DFT results

molybdenum diiodide [Cmce, No. 64]
functional: r²SCANh
calculated energy band gap: 2.55 eV

potassium trihydrogen selenite [Pbcn, No. 60]
functional: revTPSS
cell length a: 16.687 Å
b: 6.527 Å
lattice constant c: 6.497 Å

thallium chloride [Pm3̄m, No. 221]
functional: r²SCANh
elastic stiffness c33: 47.5 GPa
elastic stiffness c44: 9.5 GPa
elastic stiffness c66: 9.5 GPa
lab value: C44 = 7.69 GPa (single crystal)

chalcopyrite magnesium silicon phosphide [I4̄2d, No. 122]
functional: OFR2
formation enthalpy: -0.45 eV/atom